Computed values

cubic Y2O3 (Ia-3), F on O's site next to Zr on Y's site, charge -1, spin 1/2, on the Y site with 6 O at a mean 2.28 Å, about C1 symmetry, nucleus: Zr with 5 O at 2.07 to 2.44 Å, part of the defect, 3.94 Å from the atom with the most spin | PBEsol on HSE06 geometries (remark: not checked against measurements) | quadrupolar coupling constant of ⁹¹Zr -70.4 MHz
monoclinic ZrO2 (P21/c, #14), V_O-Ga_Zr associate, charge +2, spin 1/2, on the O site with 3 Zr at a mean 2.09 Å, about C1 symmetry, nucleus: Zr with 7 O at 2.03 to 2.68 Å, 2.68 Å from the atom with the most spin | PBEsol on HSE06 geometries | quadrupolar coupling constant of ⁹¹Zr -62.4 MHz | net unpaired spin inside the atomic Voronoi polyhedron -0.005 electrons
ordered Hf0.5Zr0.5O2 (Pc, #7), Ta_Hf-La_Hf associate, polar orthorhombic phase, Hf and Zr in alternate (001) planes, charge +1, spin 1/2, about C1 symmetry, nucleus: Zr with 7 O at 2.03 to 2.29 Å, 4.03 Å from the atom with the most spin | PBEsol on HSE06 geometries (remark: a lower, rearranged state exists) | quadrupolar coupling constant of ⁹¹Zr 23.4 MHz | net unpaired spin inside the atomic Voronoi polyhedron 0.008 electrons
MgO, Zr_Mg, charge 0, spin 1, about D4h symmetry, nucleus: Zr with 6 O at 2.21 to 2.28 Å, part of the defect and with the most spin | HSE (remark: not checked against measurements) | quadrupolar coupling constant of ⁹¹Zr 20.6 MHz | EFG asymmetry parameter η 0.00